DFT results

Formula, Space group, Functional, Shear modulus (VRH average) [GPa], Isotropic Young's modulus in the Voigt–Reuss–Hill (VRH) scheme [GPa], Largest normal-mode wavenumber at the simulation cell's Brillouin-zone center [cm^-1], Hill-averaged Poisson ratio, Aggregate compressional wave velocity VP [km/s], Transverse wave speed cT in a polycrystalline solid [km/s]
CrIr5, Amm2, MACE-MPA-0 (machine-learned potential), 172.2, 444.0, 260.3, 0.289, 5.392, 2.935